Computed values

compound  symmetry  functional  remark  ΔH$_{f}$ [eV/atom]
HfZrS$_{3}$Se  P3m1  DFT (LDA)  doubtful: it includes the strain energy of another functional's geometry  -1.6
FeCo$_{7}$  Cmm2  MACE-MPA-0 (machine-learned potential)  -  0.0
IrPtCoAl3  P4mm  MACE-MPA-0 (machine-learned potential)  doubtful: it relaxed to a cell whose proportions differ from the given one's by over 8%  -0.8
MnHgPb  P-43m  DFT-PBE  -  0.4
CdMnS2  C2/m  PET-OMat-S (machine-learned potential)  -  -0.5
Sm$_{2}$Co$_{18}$Si$_{4}$C$_{3}$  C2/m  DFT-PBE  -  -0.3
TaWCo$_{4}$  F-43m  DFT-PBEsol  -  -0.1
Fe$_{2}$CoMnNi$_{4}$  Pmmm  optB88-vdW  doubtful: it includes the strain energy of another functional's geometry  0.0
Hf$_{3}$Ti$_{3}$C$_{4}$  P3m1  DFT-PBEsol  -  -0.8
AsSb$_{3}$Se$_{3}$Te$_{3}$  Cm  PBE+D3(BJ)  -  -0.1
Al$_{2}$GaP$_{3}$  Imm2  RPBE+D3  doubtful: it includes the strain energy of another functional's geometry  -0.6
Sc$_{2}$InAl$_{3}$N$_{6}$  Amm2  DFT (LDA)  doubtful: it includes the strain energy of another functional's geometry  -1.4